Computed values

- CGe13Si2 [P3m1], +2% biaxial strain in the (0001) plane: r²SCAN cell parameter a 3.978 angstrom, c 25.50 angstrom, theoretical density 4.810 g/cm^3, average distance from each atom to its closest neighbor 2.377 angstrom, minimum first-shell coordination distance d_min of C 2.012 angstrom, maximum distance from C to its first-shell neighbors 2.012 angstrom
- Fe₉O₁₀ [#2]: r²SCAN (remark: not the ground state) cell parameter a 5.126 angstrom, lattice constant b 6.014 angstrom, c 6.769 angstrom, theoretical density 5.787 g/cm^3, average distance from each atom to its closest neighbor 2.036 angstrom
- HfZr₃Ti₄Ge₄ [#38], biaxially strained by -2.4% in the (010) plane: r²SCAN cell parameter a 5.249 angstrom, lattice constant b 5.467 angstrom, c 14.56 angstrom, theoretical density 7.425 g/cm^3, average distance from each atom to its closest neighbor 2.674 angstrom, minimum first-shell coordination distance d_min of Hf 2.710 angstrom
- Cu₂CdSnS₂Se₂ [#1], ordered, space group P1, 67% unlike pairs: r²SCAN cell parameter a 5.659 angstrom, lattice constant b 5.663 angstrom, c 6.972 angstrom, theoretical density 5.276 g/cm^3, average distance from each atom to its closest neighbor 2.377 angstrom
- YAgGa [#12]: r²SCAN cell parameter a 10.50 angstrom, lattice constant b 4.507 angstrom, c 7.187 angstrom, theoretical density 7.021 g/cm^3, average distance from each atom to its closest neighbor 2.741 angstrom, lattice angle β of the conventional cell 132.2 degrees
- W₃MoCu₂Al₁₀ [#123], biaxially strained by +0.5% in the (001) plane: r²SCAN cell parameter a 5.340 angstrom, c 8.181 angstrom, theoretical density 7.435 g/cm^3, average distance from each atom to its closest neighbor 2.669 angstrom, minimum first-shell coordination distance d_min of Cu 2.670 angstrom, maximum distance from Cu to its first-shell neighbors 2.717 angstrom
- Hf₂ZrN₂ [#160], under 2.5 GPa: r²SCAN cell parameter a 3.207 angstrom, c 23.36 angstrom, theoretical density 11.41 g/cm^3, average distance from each atom to its closest neighbor 2.262 angstrom, minimum first-shell coordination distance d_min of Zr 2.321 angstrom, maximum distance from Zr to its first-shell neighbors 2.321 angstrom
- PdAg₂Se [#63], biaxially strained by -0.75% in the (001) plane: r²SCAN cell parameter a 8.097 angstrom, lattice constant b 6.185 angstrom, c 5.906 angstrom, theoretical density 9.008 g/cm^3, average distance from each atom to its closest neighbor 2.543 angstrom, minimum first-shell coordination distance d_min of Pd 2.434 angstrom